DFT results

We ran HSE06@PBE on AsPN₂Cl₄ in Cm, monoclinic and found that its calculated smallest direct gap is 4.441 eV. When BaPbPBr in Pmm2, orthorhombic is calculated with HSE06 hybrid DFT, the calculated smallest direct gap is 1.636 eV.